| formula | space group | case | method | remark | distance from the Ag atom to its nearest neighbour, F (charge -1) [Å] |
|---|---|---|---|---|---|
| CaF2 (calcium fluoride) | Fm-3m | interstitial silver atom | DD-RSH-CAM | the guest may have taken a host atom's site; this charge state isn't settled | 2.66 |